[r²SCAN] Cu2ZnGeTe3Se (Cm), P1 order with 50% unlike pairs: energy relative to the Cm order with 50% unlike pairs = 0.130 meV/atom